Simulation summary

With PBEsol, we obtain for the band of the antisymmetric C-H stretch of CH2 bonded to two C (one mode per cell) at the reacting site after the step Si-H* + Ru(EtCp)(dmpd) → Si-Ru(EtCp)* + Hdmpd (dmpd = 2,4-dimethylpentadienyl) on H–Si(100)(2×1) with one Si–H bond per dimer atom (1.2 nm² supercell) (remark: the product may have lower forms) a mean bond length ⟨r⟩ of the stretching bonds of 1.108 angstrom.
With rev-vdW-DF2, we obtain for an ordered monolayer of the alcohol C4H10O (R-OH → RO* + H*, R = butyl, H* on a surface anion) on bare wurtzite ZnO(10-10) (2.98 molecules per nm², 1 per cell) (remark: this kind of calculation missed its lab check; such changes were mostly too negative) a coating-induced work function change Δφ from the vacuum level shift under flat-band conditions of -0.47 eV.
Calculations on one Ar atom captured by the Ta monovacancy in TaC in Fm-3m (Ar with 6 C and 12 Ta neighbors) with r²SCAN (remark: not checked against measurements; the small cell strains the interstitial, raising its energy) yield a binding energy of interstitial argon to the vacancy excluding ZPE (positive for attraction) of 6.01 eV and a ZPE-corrected binding energy of interstitial argon to the vacancy (positive for attraction) of 6.00 eV.
With ωB97X-D3(BJ), we obtain for the exit-channel complex of the gas-phase Hf(CH3O)4 + NH2 → Hf(CH3O)3(HCHO) + NH3 abstraction (calculated as a doublet) a d(C–H) for the bond broken by the reaction of 2.51 angstrom, a Mayer bond order (MBO) of the C–H bond cleaved during the reaction of 0.08, a N-H internuclear distance for the bond formed in going from reactants to products of 1.02 angstrom and a bond order (Mayer) of the N–H bond formed on going from reactants to products of 0.95.
Calculations on an O atom (bonded to 1 In and 3 Zn; 3.39 Å from the defect) at an O vacancy (charge 0; the missing O was bonded to 1 In and 3 Zn; nearest metals Zn at 1.6 Å, Zn at 1.8 Å, Zn at 1.8 Å, In at 2.6 Å and Zn at 3.1 Å) in amorphous In-Zn-O with In:Zn = 1:3 with LAK on r²SCAN geometries (remark: such values missed their lab check; a learned potential made the glass) yield a ¹⁷O quadrupole coupling constant (C_Q) of -3.51 MHz.
Calculations on the Co_B defect in c-BN (1×10^20 uncharged defects per cm³, each with 2 unpaired electrons) with PBEsol (partly with r²SCAN force constants) + T-matrix and Boltzmann transport (remark: the same calculation in r2SCAN missed its lab check; leaves out scattering by the defect's spin or reorientation; rough, as its electronic state depends on the k-points; the force constants are rough; sensitive to a small gap between the defect's levels) yield a mode-averaged phonon-defect scattering rate at 3 THz with only the interatomic force constants (IFCs) perturbed of 0.44 ns⁻¹, a mode-averaged phonon-defect scattering rate at 4 THz with only the interatomic force constants (IFCs) perturbed of 1.6 ns⁻¹, a mode-averaged phonon-defect scattering rate at 6 THz with only the interatomic force constants (IFCs) perturbed of 12 ns⁻¹, a mode-averaged phonon-defect scattering rate at 8 THz with only the interatomic force constants (IFCs) perturbed of 80 ns⁻¹, a mode-averaged phonon-defect scattering rate at 12 THz with only the interatomic force constants (IFCs) perturbed of 200 ns⁻¹ and a mode-averaged phonon-defect scattering rate at 16 THz with only the interatomic force constants (IFCs) perturbed of 120 ns⁻¹.
Calculations on an O atom (bonded to 2 In and 2 Zn; to 1 In and 2 Zn without the defect; 3.47 Å from the defect) at an O vacancy (charge +2; the missing O was bonded to 2 In and 2 Zn; nearest metals In at 2.2 Å, Zn at 2.3 Å, Zn at 2.5 Å, In at 2.7 Å and Zn at 2.9 Å) in amorphous In-Zn-O with In:Zn = 1:1 with HSE06 on r²SCAN geometries (remark: such values missed their lab check; a learned potential made the glass; includes a lasting rearrangement of the glass) yield a ¹⁷O quadrupole coupling constant (C_Q) of -1.06 MHz.
Calculations on Cr on In's site in zinc-blende InAs in F-43m (charge +1, 2 unpaired electrons, no free-carrier scattering, 1e20 defects/cm³) with r²SCAN + T-matrix and Boltzmann transport (remark: this method missed its lab check on dopants that give free carriers; the defect's scattering is probably a little low; leaves out scattering by the defect's spin or reorientation; the host's gap nearly or wholly closes in this functional) yield a lattice thermal conductivity at 300 K with a boundary scattering length of 20 nm of 2.77 W/(m K), a lattice thermal conductivity at 300 K with a boundary scattering length of 100 nm of 5.58 W/(m K) and a lattice thermal conductivity at 300 K with a boundary scattering length of 1000 nm of 10.7 W/(m K).
With rev-vdW-DF2//r²SCAN+rVV10, we obtain for the reaction AlCl3(PEt3)* + 3 H* (on O) → Al vacancy holding 3 H + AlCl3(PEt3)(g) at a top Al atom (originally bonded to 3 O) on α-Al2O3 (0001), clean surface (surface unit cell of 1.37 nm²) (remark: not checked against measurements; a state may be metastable) a ΔE_des of the etch product of 2.64 eV.
Calculations on the clean TiN(100) surface with an adsorbed Zn_4 cluster (most stable configuration found, no reaction with the surface) with r²SCAN+rVV10 (remark: this method missed its lab check) yield an Eb/n relative to isolated adatoms (positive = attractive) of 0.54 eV, a detachment energy of one atom to an isolated adatom of 1.09 eV, an E_f/atom, referenced to the bulk metal of 0.73 eV, a per-atom atomization energy of the supported cluster, to free atoms and the bare surface of 0.96 eV and an E_2 + E_2 − EN (adsorbed clusters, N the total number of atoms) of 1.32 eV.
Calculations on a C vacancy with added 2 H near the interface of SiO2 on the polar faces of 4H-SiC (3.8 Å deep in 4H-SiC, interface 1, Si-face (0001) 4H-SiC/SiO2) with HSE06 (remark: one site in one model; not checked against measurements) yield an energy change on passivation with the atomic chemical potential set by H2 molecules and the Fermi level at the center of the 4H-SiC bandgap (negative if energy is released) of -0.37 eV.
With HSE06 ΔSCF on r²SCAN geometries, we obtain for a Ga atom (neighbours O at 1.82, 1.89, 2.00 and 2.20 Å; H at 1.64 Å; nearest metal In at 3.00 Å; 1.64 Å from the defect) at an O vacancy with one H 2.0 Å away (charge -1; as H on metal; the missing O was bonded to 3 In; the metals nearest to the vacant site are In at 1.7 Å, In at 1.7 Å, In at 2.2 Å, Ga at 3.6 Å and Ga at 3.6 Å) in amorphous mixed oxide of indium, gallium and zinc in the atomic proportions 3:1:2 (remark: not checked against measurements; a learned potential made the glass; metals trap two of the electrons, and in HSE06 such forms are almost never as stable as charge +1; without the cell's charged background, about 0.2 eV higher per unit of positive charge) a Ga 2p core-level shift (CLS) from the mean Ga binding energy in the pristine film of -0.33 eV.
Calculations on the dissociation of adsorbed Si2H6 into adsorbed SiH3SiH2 and H on Cl-precovered Mo(321) (7.2 Cl atoms per nm²) (1.11 nm² surface supercell) with harmonic transition-state theory on optB88-vdW//rev-vdW-DF2 (remark: the same calculation in rev-vdW-DF2 missed its lab check on clean surfaces' barriers; the layer rearranges into a higher form than its reference, and a lower one may exist; an adsorbate has partly split; an adsorbed state may be short-lived) yield a log10 kb (s⁻¹ per site, unit coverages) at 300 °C of 1.8.
Calculations on a C atom (in C2H6AlO; bonded to 2 H, C and Al) of the adsorbed product of the step O-AlEt2* + H2O → O-AlEt(OH)* + C2H6 (earlier: AlEt3 monomer binds at O-H and loses Et as C2H6) on hydroxylated hexagonal La2O3(0001), with 10.0 OH per nm² (coverage 0.83 per nm²) with r²SCAN ΔSCF on r²SCAN+rVV10 geometries (remark: not checked against measurements; one of several forms of this termination; the surface is metastable, as it has a lower form; the product may have lower forms; a little less sure, as it converged slowly) yield a carbon 1s core-electron binding energy shift (ΔCEBE) from C bonded to 2 H, C and Al in an isolated Al(C₂H₅)₃ molecule of -1.52 eV and a final-state (screening) contribution to the C 1s core-level shift relative to C bonded to 2 H, C and Al in gaseous AlEt3 of -0.82 eV.
Calculations on AlH(CH3)2 on the Al-terminated CuAl2(001) slab (θ phase, initial I adatom density 6.8 per nm²) (1.46 nm² surface supercell) with r²SCAN+rVV10//rev-vdW-DF2 (remark: the same calculation in rev-vdW-DF2 missed its lab check on clean surfaces; the surface itself rearranges; an adsorbed state may be short-lived; it binds differently on the clean surface) yield a ΔΔE_ads vs. clean surface (positive = weaker binding) of 0.55 eV.
With PBEsol, we obtain for the band of the scissor of NH2 bonded to Hf (2 modes per cell) at the reacting site after the step N-H* + N-Hf(NH2)3* → (N)2Hf(NH2)2* + NH3 (earlier: HfCl4 binds at N-H and loses Cl as HCl, then NH3 replaces the grafted group's Cl with NH2, releasing HCl (three times)) on AlN(10-10) surface with each top-layer Al capped by one NH2 and each top-layer N by one H (0.9 nm² supercell) (remark: not checked against measurements; the product may have lower forms; rough, from few k-points) an in-plane IR intensity per cell (x + y) of 22 km/mol.
With r²SCAN+rVV10, we obtain for the band of the bend of OH bonded to Si (mixed with the Si-O stretch of OH bonded to Si; motion of the slab's own bonds; the lower in wavenumber of 2 such; 5 modes per cell) at the reacting site before the step O-H* + HfCl4 → O-HfCl3* + HCl on a-SiO2 terminated by OH at an areal density of 4.1 nm⁻² (1.5 nm² supercell) (remark: not checked against measurements; one small patch, and a learned potential made the glass) an out-of-plane IR intensity per cell of 150 km/mol.
Calculations on the formation of CHOH* and O* from HCOOH* on the Ru(10-15) slab with EtCp preadsorbed at a surface density of 1.8 nm⁻² (1.69 nm² surface supercell) with harmonic transition-state theory on optB88-vdW//rev-vdW-DF2 (remark: the same calculation in rev-vdW-DF2 missed its lab check on clean surfaces' barriers) yield a log10 kb (s⁻¹ per site, unit coverages) at 300 °C of -1.5.
Calculations on V_O+H near the SiO2/Si0.75Ge0.25(001) interface, with the Si0.75Ge0.25 strained to Si (depth in a-SiO2 = 1.8 Å, relative to interface 1) with HSE06 (remark: one site in one model; its depth differs with its charge; this method missed its lab check) yield a Fermi level position above the Si0.75Ge0.25 VBM where the stable charge state changes between +1 and 0 of 0.45 eV and a Fermi level position above the Si0.75Ge0.25 VBM where the stable charge state changes between 0 and -1 of 0.78 eV.
With PW6B95-D3(BJ)//ωB97X-D3(BJ), we obtain for an intermediate in the gas-phase formation of Zr(CH3)2F2 and Al(CH3)2F from Zr(CH3)F3 and Al(CH3)3 via ligand exchange (spin singlet, new bonds made and old ones not yet broken, off-path) (remark: not checked against measurements) a H(298 K) − ΣH(free reactants, 298 K) of -85.6 kJ mol⁻¹.
Calculations on a neutral Si atom on As's site in GaAs(111)B-2×2 free of foreign adsorbates (surface cell area 1.66 nm²) with r²SCAN+rVV10 yield a mean length of the Si atom's bonds to the host (in an adatom's place) of 2.37 Å, a mean length of the Si atom's bonds to the host (in the top atomic layer (a site that bears an adatom)) of 2.40 Å, an average Si–host bond length at a threefold site of the top atomic layer of 2.36 angstrom, a bond length averaged over all bonds from a third-atomic-layer Si atom to the host lattice of 2.39 angstrom and an average Si–host bond length in the fifth layer of 2.39 angstrom.
With HSE06 at r²SCAN's lattice, we obtain for the (H_i + V_Ge) complex in alpha-quartz GeO2 (charge 0, C1 symmetry, local vibrational mode: the 3rd highest of 4, in a phonon gap) (remark: its lab check passed, but had no case like this; may lie within the host's longitudinal optical band) a vibrational frequency in the harmonic approximation of 649 1/cm.
With HSE06, we obtain for the (Na_Mg + N_O) complex in rocksalt MgO (charge +1, spin 1/2, about Cs symmetry, nucleus: O with 6 Mg at 2.09 to 2.17 Å, 2.7 Å from the atom with the most spin, mean of 2 alike) (remark: this charge is never the stable one; the sign means little, as η is near 1) a CQ(¹⁷O) of 0.78 MHz and an EFG asymmetry parameter η of 0.97.
With r²SCAN molecular dynamics, we obtain for the recoil ejection of Cl from the surface of HCl-modified (0.9 nm⁻²) reconstructed a-InGaZnO4 surface with OH (T = 0 K, cell area A = 1.16 nm², outward recoil ⊥ surface, outermost Cl bound to 1 surface In) (remark: not checked against measurements; it probably comes clear as an ion, and the cost of making it neutral is counted; a learned potential made the glass) a threshold recoil energy Eth of 4.72 eV and an Eth(recoil)/E_removal(frozen atoms) of 1.11.